First-principles data

formula  symmetry  case  measured  method  remark  result
PtCu<sub>3</sub>Al<sub>8</sub>  C222  neutral point defect V<sub>Al</sub> (next to 11 Al, 2 Cu and 2 Pt), 36-atom cell  -  DFT-PBEsol  -  mean outward relaxation of the nearest neighbours around the defect -0.021 angstrom; maximum displacement of a host atom from its unrelaxed position 0.115 angstrom
O'3-NaNiO2  C2/m  (100) surface, 10.1 Å film  -  DFT-PBEsol  -  surface formation energy 0.99 J/m²
ordered Ge<sub>0.75</sub>Si<sub>0.25</sub>(10-10) surface  P6<sub>3</sub>mc  10.3 Å film, hydrogen-capped  -  DFT-HSE06  -  conduction band minimum below the vacuum level 3.34 eV
WZ indium(III) arsenide(11-20) surface  -  8.5 Å film  InAs (F-43m): surface energy = 0.43 J/m² (single crystal, (110) face, indentation)  DFT-PBE  doubtful: it includes the strain energy of another functional's geometry  surface formation energy 0.39 J/m²